First-principles data

According to PBE+D3(BJ), the V(N)× defect in AlBNP [P3m1] (36-atom cell, from the pure elements) (remark: doubtful) has a formation energy of 3.4 eV.
According to optB88-vdW, the V(P)× defect (site 1 of 2) in barringerite (Fe2P) (27-atom cell) (remark: doubtful) has a D(E) averaged from about 0.4 eV below to about 0.4 eV above E_F of 0.880 states/eV per atom and a spin polarisation of the electronic states near the Fermi level of -32.12 %.
According to PET-OMat-S (machine-learned potential), the Bi(Se) defect (site 1 of 2) in SnPtS2Se2 [P3m1] (1 in 8) (remark: doubtful: it includes the strain energy of another functional's geometry) has a substitutional energy of 1.3 eV.
According to HSE06@PBE, the P(O) defect (2-fold site) in Al2O3 [Pnnm] (8.33% P) has a computed highest occupied to lowest unoccupied eigenvalue gap of 1.926 eV, a M_tot per cell of 1 Bohr magnetons and a largest single-site spin moment (m_max) of 0.293 Bohr magnetons.
According to DFT (LDA), the (11-20) surface of Al2CS [R3m] (10.4 Å film) has an electron affinity (EA) of 4.0 eV.
According to DFT-PBEsol, ordered In0.25Al0.125Ga0.625As [Cm] (remark: doubtful: the gap is so narrow that the bands may be crossed or inverted) has a computed E_g of 0.1 eV.
At the HSE06@PBE level, the (100) surface of K2HgO2 [I4/mmm] (5.8 Å film) shows a computed minimum direct energy gap of 1.911 eV.
According to DFT (r2SCAN), a sheet of Ni2SbPS6 [P31m] (1 layer) (remark: doubtful: it includes the strain energy of another functional's geometry) has a heat of formation of -0.3 eV per atom.
According to DFT (LDA), the (11-20) surface of In3Ga2P4As [R3m] (4.1 Å film) has an electron affinity (EA) of 3.7 eV.
According to DFT-PBEsol, TaSiCSn [Pmm2] has a unit-cell parameter a of 2.968 angstrom, a lattice parameter b of 3.047 angstrom and a c of 7.308 angstrom.
At the DFT-PBE level, the (001) surface of WGe2 [I4/mmm] (8.3 Å film) shows an average nearest-neighbour interatomic distance of 2.692 angstrom, a film thickness (nucleus to nucleus) of 6.915 angstrom and a shortest interatomic distance of 2.679 angstrom.
According to DFT (r2SCAN), a sheet of NbMoS2Se2 (remark: doubtful) has a D(E) averaged from about 0.4 eV below to about 0.4 eV above E_F of 0.469 states/eV per atom.
At the DFT-PBE level, Li2Zn [Cm] shows a unit-cell parameter a of 4.898 angstrom, a lattice parameter b of 2.828 angstrom and a c of 7.328 angstrom.
According to PW91, the V(Sr)× defect in scheelite-type SrMoO4 [I41/a] (24-atom cell) has a M_tot per cell of 2 Bohr magnetons and a largest single-site spin moment (m_max) of 0.471 Bohr magnetons.
At the MACE-MPA-0+D3(BJ) (machine-learned potential) level, ScCu2AlO4 [C2/m] shows a volume of 11 Å³/atom.
At the SCAN level, the (010) surface of HfTiO4 [P21/m] (7.3 Å film) (remark: doubtful: the cells may differ in a second way, such as a distortion that only some of them made, so their differences needn't come from the stated change) shows an electron affinity (EA) of 3.9 eV.
According to DFT (r2SCAN), Fe substituting for Sn (site 2 of 2) in SnC [P63mc] (1 in 16) has a computed highest occupied to lowest unoccupied eigenvalue gap of 0.000 eV.
At the PET-OMAD-S+D3(BJ) (machine-learned potential) level, rock salt SrS [Fm-3m] shows a G_VRH of 34.55 GPa, an E_VRH of 86.23 GPa, a C11 of 136.4 GPa, a C12 of 17.25 GPa, a C44 of 23.59 GPa and a Voigt-Reuss-Hill Poisson ratio ν_VRH of 0.248.
At the DFT (LDA) level, SrLi4CTe [R3m] shows a volume of 17 Å³/atom.
According to DFT-PBE, the (100) surface of HFeSe2 [Pnma] (11.9 Å film) (remark: doubtful) has a D(E) averaged from about 0.2 eV below to about 0.2 eV above E_F of 0.746 states/eV per atom.
At the PBE0 level, CaMg7Si4 [P-43m] (remark: doubtful: it includes the strain energy of another functional's geometry) shows a mixing energy relative to Mg2Si and Ca2Si in the Fm-3m structure of 15.94 meV/atom.
At the DFT (r2SCAN) level, Ga2Al2GeO8 [C2/m] shows a computed minimum direct energy gap of 3.839 eV.
Experiment gives MgCl2 (R-3m) a band gap of 9.2 eV. At the PBE+D3(BJ) level, β-MgCl2 [P-3m1] shows a computed E_g of 5.6 eV.
According to r²SCAN+D3(BJ), As substituting for Se (next to 1 Mo and 2 Nb) in NbMoSe4 [Pmma] (1 in 16) (remark: doubtful: the cells may differ in a second way, such as a distortion that only some of them made, so their differences needn't come from the stated change) has a D(E) averaged from about 0.4 eV below to about 0.4 eV above E_F of 0.467 states/eV per atom.